Measurements on Zr (α (hcp), P63/mmc) find a mean surface energy of 1.9 J/m². When a hcp zirconium(10-10) slab (d_slab = 5.5 Å) is calculated with DFT-r2SCAN (remark: doubtful: it includes the strain energy of another functional's geometry), the surface energy γ is 1.87 J/m².